Calculations on W2AlInO8 (Cm) with LAK (remark: doubtful: it includes the strain energy of another functional's geometry) yield an enthalpy of formation of -2.45 eV atom⁻¹.
Calculations on CoNiTa4 (Cmme) with MS-B86bl (remark: doubtful: it includes the strain energy of another functional's geometry) yield an enthalpy of formation of -0.24 eV atom⁻¹.